First-principles data

* TiCo2NiSi2 (100) (space group Pmn21), d_slab = 3.6 Å: HISS E_vac − E_CBM 3.68 eV
* hexagonal diamond Si (space group P63/mmc), (10-11) surface, 7.3 Å film, hydrogen-capped: LDA E_vac − E_CBM 3.89 eV
* Ca2PbI6 (space group P-31m), free-standing 2D crystal, 3-layer: r2SCAN+D3(BJ) E_vac − E_CBM 2.85 eV
* CdInSbSe, (11-20) film, about 9 Å thick (on the ordered crystal's own axes), with P for the outermost Sb: mTASK E_vac − E_CBM 3.39 eV